TiWO5 (Amm2), +2.4% biaxial strain in the (010) plane / r2SCAN / calculated band gap: 0.00 eV
RbBi2 (Fd-3m) / PET-OMAD-S (machine-learned potential) / volume: 35.9 Å³ per atom